Calculated properties

Task: estimate the PET-OMAD-S (machine-learned potential) result for Cl$_6$InK$_2$Tl$_3$ [C2] (remark: without LO-TO splitting).
Answer: highest zone-center phonon 148 cm⁻¹